{"formula": "Rb2KTlI4", "sg": "P2/m", "case": "neutral K-on-Rb antisite (site 1 of 2), 32-atom cell, from the pure elements", "xc": "r2SCAN", "formation enthalpy [eV]": 0.06}
{"formula": "Sn4GeS4Se", "sg": "Cm", "case": "neutral Sn vacancy (site 1 of 4), 30-atom cell, from the pure elements", "xc": "PET-OMAD-S (machine-learned potential)", "formation enthalpy [eV]": 0.48}
{"formula": "InPd14Mg", "sg": "P4/mmm", "case": "In_Pd^{0} center (site 4 of 5), 32-atom cell, chemical potentials of the pure elements", "xc": "rev-vdW-DF2", "remark": "doubtful: it includes the strain energy of another functional's geometry", "formation enthalpy [eV]": -0.41}
{"formula": "Cd5ZnS4Te2", "sg": "P3m1", "case": "neutral Cd vacancy (site 2 of 5), 36-atom cell, from the pure elements", "xc": "LDA", "formation enthalpy [eV]": 1.27}